Simulation summary

Task: estimate the r2SCAN+U result for AgBr8Tl2U [P2/m].
Answer: average Bader volume of Tl 34.3 Å³, average Bader volume of Ag 26.1 Å³, average Bader volume of U 18.8 Å³ and average Bader volume of Br 40.5 Å³

Task: estimate the r²SCAN result for Sb2Sc5Sn2 [Cmce].
Answer: average Bader volume of Sc 13.0 Å³, average Bader volume of Sn 35.2 Å³ and average Bader volume of Sb 40.1 Å³

Q: What does r²SCAN give for AgAu2Ga [P4/mmm]?
A: The average Bader volume of Au is 19.8 Å³, the average Bader volume of Ag is 15.3 Å³ and the average Bader volume of Ga is 13.5 Å³.

Q: What does r2SCAN+rVV10 give for C22H40N10O8 [P-1]?
A: The average Bader volume of C is 8.9 Å³, the average Bader volume of H is 4.2 Å³, the average Bader volume of O is 18.3 Å³ and the average Bader volume of N is 15.7 Å³.

Q: What does r²SCAN give for Nb6PtAg [Pm-3]?
A: The average Bader volume of Nb is 16.2 Å³, the average Bader volume of Pt is 23.2 Å³ and the average Bader volume of Ag is 19.9 Å³.

Q: What does r2SCAN+U give for Sr5Ca3Mn7TiO24 [Cm]?
A: The average Bader volume of Sr is 14.5 Å³, the average Bader volume of Ca is 11.3 Å³, the average Bader volume of Mn is 6.5 Å³, the average Bader volume of Ti is 6.5 Å³ and the average Bader volume of O is 11.5 Å³.

Q: What does r2SCAN+rVV10 give for Ba2InGa2As4 [C2/m]?
A: The average Bader volume of Ba is 28.2 Å³, the average Bader volume of In is 20.6 Å³, the average Bader volume of Ga is 16.4 Å³ and the average Bader volume of As is 31.6 Å³.

Task: estimate the r²SCAN result for TiZn16 [Cmcm].
Answer: average Bader volume of Ti 11.2 Å³ and average Bader volume of Zn 14.7 Å³

Q: What does r²SCAN give for Ga3IrY2 [Cm]?
A: The average Bader volume of Y is 15.6 Å³, the average Bader volume of Ir is 27.4 Å³ and the average Bader volume of Ga is 19.9 Å³.

Q: What does r²SCAN give for VW7 [R-3m]?
A: The average Bader volume of V is 10.3 Å³ and the average Bader volume of W is 16.3 Å³.

Task: estimate the r2SCAN+rVV10 result for tantalum tetratelluride [P4/mcc].
Answer: average Bader volume of Ta 15.0 Å³ and average Bader volume of Te 33.0 Å³

Q: What does r2SCAN+rVV10 give for CaNiSr [P2_1/m]?
A: The average Bader volume of Sr is 30.1 Å³, the average Bader volume of Ca is 35.3 Å³ and the average Bader volume of Ni is 34.5 Å³.

Task: estimate the r2SCAN+rVV10 result for Cs3Pr2DyS6 [C2/m].
Answer: average Bader volume of Cs 36.2 Å³, average Bader volume of Pr 20.1 Å³, average Bader volume of Dy 16.1 Å³ and average Bader volume of S 33.4 Å³

Task: estimate the r²SCAN result for O6PmRhTe [P-31c].
Answer: average Bader volume of Pm 16.6 Å³, average Bader volume of Rh 12.0 Å³, average Bader volume of Te 8.7 Å³ and average Bader volume of O 13.6 Å³

Task: estimate the r2SCAN+U result for CsF6FeV [Imma].
Answer: average Bader volume of Cs 38.4 Å³, average Bader volume of Fe 9.6 Å³, average Bader volume of V 7.7 Å³ and average Bader volume of F 14.9 Å³

Q: What does r2SCAN+rVV10 give for AsHK2 [Cmcm]?
A: The average Bader volume of K is 25.3 Å³, the average Bader volume of As is 54.2 Å³ and the average Bader volume of H is 12.0 Å³.

Task: estimate the r²SCAN result for HoLiSn [P6_3mc].
Answer: average Bader volume of Li 3.6 Å³, average Bader volume of Ho 19.6 Å³ and average Bader volume of Sn 45.0 Å³

Q: What does r²SCAN give for AuCu3-type Ga3Sc?
A: The average Bader volume of Sc is 11.2 Å³ and the average Bader volume of Ga is 18.8 Å³.

Q: What does r²SCAN give for C2SbSc4Se [P-6m2]?
A: The average Bader volume of Sc is 10.4 Å³, the average Bader volume of C is 18.8 Å³, the average Bader volume of Sb is 32.8 Å³ and the average Bader volume of Se is 25.9 Å³.

Task: estimate the r2SCAN+rVV10 result for RbCuPaTe4 [P21/m].
Answer: average Bader volume of Rb 28.3 Å³, average Bader volume of Cu 15.1 Å³, average Bader volume of Pa 21.9 Å³ and average Bader volume of Te 38.9 Å³

Task: estimate the r2SCAN+U result for CrH6K3O6 [R-3c].
Answer: average Bader volume of K 19.0 Å³, average Bader volume of Cr 7.9 Å³, average Bader volume of O 16.2 Å³ and average Bader volume of H 3.2 Å³

Q: What does r²SCAN give for NiPd2Zn4 [I4/mmm]?
A: The average Bader volume of Ni is 13.6 Å³, the average Bader volume of Pd is 16.8 Å³ and the average Bader volume of Zn is 13.2 Å³.

Task: estimate the r2SCAN+rVV10 result for Ca2PbI6 [R-3m].
Answer: average Bader volume of Ca 14.6 Å³, average Bader volume of Pb 26.5 Å³ and average Bader volume of I 51.7 Å³

Q: What does r2SCAN+rVV10 give for F8Sn2U [C2/m]?
A: The average Bader volume of U is 15.9 Å³, the average Bader volume of Sn is 18.9 Å³ and the average Bader volume of F is 13.0 Å³.